Computed values

- thallium fluoride (TlF) (Cmcm, orthorhombic): r2SCAN+rVV10 density 8.53 g/cm3, decomposition energy ΔE<sub>d</sub> (compound minus competing phases) 23 meV/atom, cohesive energy E<sub>c</sub> 3.49 eV atom⁻¹; vs lab value: TlF (Pbcm): density = 8.23 g/cm³ (277 K), cohesive energy = 582 kJ/mol (heats of formation)
- Ga4Al6Sn (I4/mmm): DFT (r2SCAN) density 4.76 g/cm3, decomposition energy ΔE<sub>d</sub> (compound minus competing phases) 101 meV/atom, cohesive energy E<sub>c</sub> 3.19 eV atom⁻¹, total density of states (TDOS) at E<sub>F</sub> 0.40 per eV per atom
- ScNbB<sub>4</sub> (Pmmm, orthorhombic): DFT (r2SCAN) density 5.30 g/cm3, decomposition energy ΔE<sub>d</sub> (compound minus competing phases) 10 meV/atom, cohesive energy E<sub>c</sub> 6.82 eV atom⁻¹, total density of states (TDOS) at E<sub>F</sub> 0.11 per eV per atom
- hexagonal samarium phosphate: DFT (r2SCAN) density 4.53 g/cm3, decomposition energy ΔE<sub>d</sub> (compound minus competing phases) 28 meV/atom